{"formula": "cubic Y2O3", "sg": "Ia-3", "case": "Co on Y's site, in its lowest form at each charge", "xc": "DD-r2SCAN", "remark": "the supercell may bias an open shell's anisotropy; not checked against measurements", "lowest principal value of the elastic dipole (positive if it expands the crystal) (charge 0) [eV]": -15.3, "middle principal value of the elastic dipole (positive if it expands the crystal) (charge 0) [eV]": -12.3, "highest principal value of the elastic dipole (positive if it expands the crystal) (charge 0) [eV]": -10.2}
{"formula": "wurtzite AlN", "sg": "P63mc", "case": "Sc on Al's site next to Y on Al's site, in its lowest form at each charge", "xc": "DD-r2SCAN", "remark": "the pair may not be bound; not checked against measurements", "lowest principal value of the elastic dipole (positive if it expands the crystal) (charge +1, Fermi level at the valence band top) [eV]": 23.8, "middle principal value of the elastic dipole (positive if it expands the crystal) (charge +1, Fermi level at the valence band top) [eV]": 26.6, "highest principal value of the elastic dipole (positive if it expands the crystal) (charge +1, Fermi level at the valence band top) [eV]": 29.0}
{"formula": "4H-silicon carbide", "case": "B–Be complex (B_C–Be_Si), lowest-energy structure taken separately for each charge", "xc": "HSE", "remark": "not checked against measurements", "lowest principal value of the elastic dipole (positive if it expands the crystal) (charge -1, Fermi level at the valence band top) [eV]": -0.6, "middle principal value of the elastic dipole (positive if it expands the crystal) (charge -1, Fermi level at the valence band top) [eV]": 7.2, "highest principal value of the elastic dipole (positive if it expands the crystal) (charge -1, Fermi level at the valence band top) [eV]": 11.5}
{"formula": "wurtzite GaN", "sg": "P63mc", "case": "Ca on Ga's site next to interstitial F, in its lowest form at each charge", "xc": "r²SCAN", "remark": "not checked against measurements", "lowest principal value of the elastic dipole (positive if it expands the crystal) (charge -2, Fermi level at the valence band top) [eV]": 21.4, "middle principal value of the elastic dipole (positive if it expands the crystal) (charge -2, Fermi level at the valence band top) [eV]": 23.2, "highest principal value of the elastic dipole (positive if it expands the crystal) (charge -2, Fermi level at the valence band top) [eV]": 25.2}
{"formula": "HfO2", "sg": "Pca21", "case": "Sr on Hf's site next to Sr on Hf's site, in its lowest form at each charge", "xc": "r²SCAN", "remark": "the supercell may bias an open shell's anisotropy; not checked against measurements", "lowest principal value of the elastic dipole (positive if it expands the crystal) (charge 0) [eV]": 29.7, "middle principal value of the elastic dipole (positive if it expands the crystal) (charge 0) [eV]": 39.9, "highest principal value of the elastic dipole (positive if it expands the crystal) (charge 0) [eV]": 46.0}